* SnTi<sub>4</sub>SiN<sub>2</sub> (P-6m2), P incorporated on the N sublattice, substituted fraction x = 1/8: DFT-r2SCAN cell length a 3.114 angstrom, c-axis lattice parameter 13.13 angstrom, average bond length at the dopant site (6 nearest neighbors) 2.293 angstrom, change in average atomic volume 3.802 %
* ordered Ta<sub>0.9375</sub>Nb<sub>0.0625</sub> (Cmmm), Mo incorporated on the Ta sublattice (site 2 of 7), substituted fraction x = 1/45: DFT-r2SCAN cell length a 6.637 angstrom, lattice constant b 9.301 angstrom, c-axis lattice parameter 9.339 angstrom, average bond length at the dopant site (8 nearest neighbors) 2.802 angstrom, change in average atomic volume -0.339 %
* HfTiPd (P4/mmm): DFT-r2SCAN cell length a 3.176 angstrom, theoretical density 10.46 g/cc, mean distance to the closest neighbouring atom 2.806 angstrom, mean bond length at the Hf site for 14-fold coordination 3.062 angstrom
* Ga<sub>3</sub>In<sub>5</sub>As<sub>3</sub>Sb<sub>5</sub> (Cm), S incorporated on the As sublattice (site 1 of 3), substituted fraction x = 1/6: DFT-r2SCAN cell length a 28.77 angstrom, lattice constant b 4.451 angstrom, c-axis lattice parameter 7.605 angstrom, average bond length at the dopant site (4 nearest neighbors) 2.595 angstrom, change in average atomic volume 0.034 %
* Ag<sub>4</sub>Y<sub>3</sub>Mg (P4/mmm), Cu incorporated on the Ag sublattice, substituted fraction x = 1/16: DFT-r2SCAN cell length a 5.005 angstrom, c-axis lattice parameter 7.148 angstrom, average bond length at the dopant site (14 nearest neighbors) 3.258 angstrom, change in average atomic volume -0.785 %
* Al<sub>5</sub>W<sub>2</sub>Ti (P4/mmm): DFT-r2SCAN cell length a 3.866 angstrom, c-axis lattice parameter 8.114 angstrom
* CoRuMgGe (F-43m): DFT-r2SCAN cell length a 5.914 angstrom
* orthorhombic perovskite strontium hafnium oxide (Pnma), vanadium incorporated on the Sr sublattice, substituted fraction x = 1/8: DFT-HSE06 cell length a 5.801 angstrom, lattice constant b 8.148 angstrom, c-axis lattice parameter 5.733 angstrom, change in average atomic volume -0.737 %
* GaPt<sub>6</sub>Ti (P4/mmm), Fe incorporated on the Pt sublattice (next to 2 Ga, 8 Pt and 2 Ti), substituted fraction x = 1/24: DFT-r2SCAN cell length a 3.909 angstrom, c-axis lattice parameter 7.818 angstrom, average bond length at the dopant site (12 nearest neighbors) 2.735 angstrom, change in average atomic volume -0.400 %
* Al<sub>6</sub>Cu<sub>2</sub>CoIr (P3m1): DFT-r2SCAN cell length a 4.096 angstrom, c-axis lattice parameter 10.04 angstrom
* C15 Laves phase V<sub>2</sub>Ta, Nb incorporated on the Ta sublattice, substituted fraction x = 1/8: DFT-r2SCAN cell length a 7.105 angstrom, average bond length at the dopant site (16 nearest neighbors) 2.987 angstrom, change in average atomic volume 0.122 %
* In2Ga2PAs3 (Cmm2), Zn substituting for In, 1 in 8: DFT-r2SCAN cell length a 8.158 angstrom, lattice constant b 8.190 angstrom, c-axis lattice parameter 5.846 angstrom, average bond length at the dopant site (4 nearest neighbors) 2.434 angstrom, change in average atomic volume -1.707 %
* ordered Cd<sub>0.5</sub>Zn<sub>0.5</sub>O (I-42d): DFT-r2SCAN cell length a 4.870 angstrom, c-axis lattice parameter 9.326 angstrom
* CuTa<sub>17</sub>N<sub>18</sub> (R3m): DFT-r2SCAN cell length a 9.006 angstrom, c-axis lattice parameter 17.39 angstrom
* SnZrBr6 (R-3), S substituting for Br, 1 in 24: DFT-r2SCAN cell length a 6.846 angstrom, c-axis lattice parameter 18.89 angstrom, average bond length at the dopant site (2 nearest neighbors) 2.462 angstrom, change in average atomic volume -1.906 %
* wurtz-stannite Cu<sub>2</sub>MgSiS<sub>4</sub>, Sc incorporated on the Cu sublattice, substituted fraction x = 1/8: DFT-r2SCAN cell length a 7.570 angstrom, lattice constant b 6.553 angstrom, c-axis lattice parameter 6.173 angstrom, average bond length at the dopant site (4 nearest neighbors) 2.509 angstrom, change in average atomic volume 2.699 %
* NiCo<sub>4</sub> (I4/m): DFT-r2SCAN cell length a 5.512 angstrom, c-axis lattice parameter 3.523 angstrom, theoretical density 9.136 g/cc, mean distance to the closest neighbouring atom 2.459 angstrom, mean bond length at the Co site for 12-fold coordination 2.474 angstrom
* NbZrCGe (P-3m1): DFT-r2SCAN cell length a 3.298 angstrom, c-axis lattice parameter 13.10 angstrom, theoretical density 7.233 g/cc, mean distance to the closest neighbouring atom 2.384 angstrom, closest atom–atom distance 2.219 angstrom
* 2H-SnS2 (P-3m1), As substituting for S, 1 in 18: r²SCAN+D3(BJ) cell length a 3.694 angstrom, c-axis lattice parameter 5.752 angstrom, average bond length at the dopant site (3 nearest neighbors) 2.668 angstrom, change in average atomic volume -1.247 %
* Pb<sub>6</sub>YSr (Fm-3m): DFT-r2SCAN cell length a 9.855 angstrom
* W<sub>2</sub>CuSrO<sub>8</sub> (P-1), Ba incorporated on the Sr sublattice, substituted fraction x = 1/4: DFT-r2SCAN cell length a 4.847 angstrom, lattice constant b 5.871 angstrom, c-axis lattice parameter 6.668 angstrom, average bond length at the dopant site (6 nearest neighbors) 2.661 angstrom, change in average atomic volume 1.965 %
* ZnCo<sub>2</sub>Y<sub>2</sub> (P4/mbm), Ag incorporated on the Zn sublattice, substituted fraction x = 1/6: DFT-r2SCAN cell length a 6.800 angstrom, c-axis lattice parameter 3.971 angstrom, average bond length at the dopant site (4 nearest neighbors) 2.872 angstrom, change in average atomic volume 0.571 %
* Bi<sub>2</sub>Pd<sub>3</sub>S<sub>2</sub> (C2/m): DFT-r2SCAN cell length a 11.90 angstrom, lattice constant b 8.405 angstrom, c-axis lattice parameter 8.325 angstrom
* KNa2SbCl6 (R3): DFT-PBEsol cell length a 7.151 angstrom, c-axis lattice parameter 19.05 angstrom